Simulation summary

Within r²SCAN, rhombohedral Bi$_{2}$MnTe$_{4}$ (R$\bar{3}$m) is found to have a crystallographic density D$_{x}$ of 7.03 g cm⁻³ and an atomisation energy per atom of 2.75 eV per atom. orthorhombic Cs$_{2}$NiAs$_{2}$ (Cmcm) was studied in r²SCAN, where its crystallographic density D$_{x}$ equals 4.87 g cm⁻³, its signed distance to the hull of all other phases (positive above) equals -34 meV per atom and its atomisation energy per atom equals 2.90 eV per atom. Within r²SCAN, NiCuHg4 (P4/mmm) is found to have a crystallographic density D$_{x}$ of 12.86 g cm⁻³, a signed distance to the hull of all other phases (positive above) of 88 meV per atom, an atomisation energy per atom of 1.65 eV per atom and a density of states at the Fermi energy of 0.32 per eV per atom. Li7Rh (Fm-3m) was studied in r²SCAN, where its crystallographic density D$_{x}$ equals 2.01 g cm⁻³, its signed distance to the hull of all other phases (positive above) equals 54 meV per atom, its atomisation energy per atom equals 2.05 eV per atom and its density of states at the Fermi energy equals 0.37 per eV per atom. ThTiO4 (I41/a) was studied in r²SCAN, where its crystallographic density D$_{x}$ equals 7.27 g cm⁻³ and its atomisation energy per atom equals 7.41 eV per atom. Within r²SCAN, monoclinic Li$_{2}$Mn$_{2}$GaTe$_{5}$ (C2) is found to have a crystallographic density D$_{x}$ of 4.52 g cm⁻³, a signed distance to the hull of all other phases (positive above) of 63 meV per atom, an atomisation energy per atom of 3.03 eV per atom and a density of states at the Fermi energy of 0.35 per eV per atom. Within PBE+U, Ca2FeNbO6 (R3) is found to have a crystallographic density D$_{x}$ of 4.39 g cm⁻³. Within rev-vdW-DF2, hexagonal LiSnN (P6$_{3}$mc) is found to have a crystallographic density D$_{x}$ of 5.08 g cm⁻³ and a signed distance to the hull of all other phases (positive above) of 29 meV per atom. cubic BeFe$_{2}$O$_{4}$ (Fd$\bar{3}$m) was studied in PBE+U, where its crystallographic density D$_{x}$ equals 4.57 g cm⁻³. Within r²SCAN, tetragonal Fe$_{2}$CoB (I$\bar{4}$) is found to have a crystallographic density D$_{x}$ of 7.79 g cm⁻³, a signed distance to the hull of all other phases (positive above) of 109 meV per atom, an atomisation energy per atom of 5.20 eV per atom and a density of states at the Fermi energy of 0.52 per eV per atom. Within r²SCAN+U, monoclinic Cr(SO$_{4}$)F (C2/c) is found to have a crystallographic density D$_{x}$ of 3.46 g cm⁻³. rhombohedral KCu$_{4}$Si$_{2}$ (R$\bar{3}$m) was studied in r²SCAN+rVV10, where its crystallographic density D$_{x}$ equals 4.86 g cm⁻³, its atomisation energy per atom equals 3.85 eV per atom and its density of states at the Fermi energy equals 0.59 per eV per atom. CaIrO3 (Cmcm) was studied in r²SCAN, where its crystallographic density D$_{x}$ equals 8.24 g cm⁻³, its signed distance to the hull of all other phases (positive above) equals -2 meV per atom, its atomisation energy per atom equals 5.45 eV per atom and its density of states at the Fermi energy equals 0.24 per eV per atom. tetragonal TlAlF$_{4}$ (P4/mmm) was studied in r²SCAN+rVV10, where its crystallographic density D$_{x}$ equals 6.19 g cm⁻³, its signed distance to the hull of all other phases (positive above) equals 10 meV per atom and its atomisation energy per atom equals 4.89 eV per atom. As measured, TlAlF4 (P4/mmm) has a density of 6.09 g/cm³ (tetragonal). Within r²SCAN, Mn3SbN (P-4m2) is found to have a crystallographic density D$_{x}$ of 6.70 g cm⁻³, a signed distance to the hull of all other phases (positive above) of 30 meV per atom, an atomisation energy per atom of 3.76 eV per atom and a density of states at the Fermi energy of 0.15 per eV per atom. Within r²SCAN, monoclinic GaO(OH) (Cm) is found to have a crystallographic density D$_{x}$ of 5.16 g cm⁻³, a signed distance to the hull of all other phases (positive above) of 14 meV per atom and an atomisation energy per atom of 4.42 eV per atom. Experimentally, GaO(OH) (orthorhombic, Pnma) has a density of 5.2 g/cm³. tolovkite (IrSbS) (P213) was studied in PBE, where its crystallographic density D$_{x}$ equals 10.12 g cm⁻³, its signed distance to the hull of all other phases (positive above) equals -86 meV per atom and its atomisation energy per atom equals 4.83 eV per atom. In the lab, IrSbS (P213) shows a density of 10.45 g/cm³ (pyrite type, 298 K, ordered, X-ray density). orthorhombic LiSrLa$_{3}$FeO$_{8}$ (Amm2) was studied in r²SCAN+U, where its crystallographic density D$_{x}$ equals 6.29 g cm⁻³ and its signed distance to the hull of all other phases (positive above) equals -27 meV per atom. triclinic AgPdF$_{6}$ (P$\bar{1}$) was studied in PBE, where its crystallographic density D$_{x}$ equals 4.66 g cm⁻³, its signed distance to the hull of all other phases (positive above) equals -58 meV per atom and its atomisation energy per atom equals 2.88 eV per atom. Within PBE, Li4LaMg4Al4 (I4/mmm) is found to have a crystallographic density D$_{x}$ of 2.43 g cm⁻³, a signed distance to the hull of all other phases (positive above) of 36 meV per atom, an atomisation energy per atom of 2.51 eV per atom and a density of states at the Fermi energy of 0.40 per eV per atom. monoclinic MnFeO$_{3}$(OH) (C2/m) was studied in r²SCAN+rVV10, where its crystallographic density D$_{x}$ equals 4.95 g cm⁻³, its signed distance to the hull of all other phases (positive above) equals 53 meV per atom and its atomisation energy per atom equals 4.84 eV per atom. Within r²SCAN, orthorhombic KPF$_{6}$ (Cmc2$_{1}$) is found to have a crystallographic density D$_{x}$ of 2.61 g cm⁻³ and an atomisation energy per atom of 4.20 eV per atom. In the lab, KPF6 (phase not stated) shows a density of 2.55 g/cm³ (298 K). orthorhombic CeTc$_{4}$P$_{2}$ (Cmmm) was studied in PBE, where its crystallographic density D$_{x}$ equals 8.85 g cm⁻³, its signed distance to the hull of all other phases (positive above) equals -70 meV per atom, its atomisation energy per atom equals 6.30 eV per atom and its density of states at the Fermi energy equals 0.76 per eV per atom. LiTl2GaF6 (Fm-3m) was studied in PBE, where its crystallographic density D$_{x}$ equals 6.76 g cm⁻³, its signed distance to the hull of all other phases (positive above) equals 13 meV per atom and its atomisation energy per atom equals 3.89 eV per atom.